Computed values

We ran PET-MAD corrected by r²SCAN, by classical dynamics on Ag2TiO3 (C2/c, #15) (element: Ag, temperature: 500, vacancies: 0) (remark: an upper limit) and found that its log10 tracer self-diffusion coefficient of silver at 500 K with no defects introduced (DFT-corrected force-field MD, value or upper bound) is -8.19 cm²/s and its log σ_ion (or upper bound) for Ag in the ideal lattice from DFT-corrected MLIP MD at T = 500 K is -3.22 S/cm.